With r2SCAN+rVV10, we obtain for a surface Si atom (bonded to 3 N, and to I of the adsorbate; 0.3 Å below the adsorbate-free surface's top heavy atom) beside reacted SiH2I2 (split into H2ISi (on N and Si) and I (on Si)) on bare β-Si3N4(0001) (coverage 0.67 per nm²) (remark: the surface is metastable, as it has a lower form; other products may be lower) a smallest bond length d(Si–N) of 1.61 Å, a longest Si–N bond of 1.78 Å and a Si(surface)-I(adsorbate) bond distance of 2.68 Å.